Calculated properties

* PbTiO3 (perovskite), (001) epilayer with -1% biaxial strain, sp. gr. P4mm: r2SCAN+rVV10 (remark: not checked against measurements; functionals give different space groups) mean bond length of Pb 2.670 Å, shortest bond of Pb 2.529 Å, effective coordination number of Pb 8.7, largest displacement of Pb from its ideal site 0.44 Å, mean bond length of Ti 1.939 Å, shortest bond of Ti 1.774 Å
* (100) 180° DW in the tetragonal phase of PbTi0.500Hf0.500O3, one random 180-site configuration: r2SCAN+rVV10 mean bond length of Pb (inside a domain) 2.749 Å, mean bond length of Ti (inside a domain) 1.996 Å, mean bond length of Hf (inside a domain) 2.081 Å, mean bond length of Pb (at the wall) 2.833 Å, mean bond length of Ti (at the wall) 1.997 Å, mean bond length of Hf (at the wall) 2.084 Å
* brookite TiO2 with 2 Pb for Ti and 2 O vacancies in 8 formula units, most favorable arrangement found, P21 symmetry, no external stress: r2SCAN+rVV10 (remark: not checked against measurements; the brookite cell is probably only metastable; the brookite cell is partly reconstructed; the brookite cell's phonons weren't tested) mean bond length of Pb 2.396 Å, effective coordination number of Pb 4.3, mean bond length of Ti 1.911 Å, effective coordination number of Ti 5